Calculated properties

Crystal & Space group & Case & Theory & Energy relative to the R3m order with 29% unlike pairs [meV/atom] \\
\hline
Hg$_4$Zn$_3$Te$_7$ & R3m & R3m ordering, 43% unlike pairs & DFT (PBEsol) & -0.241 \\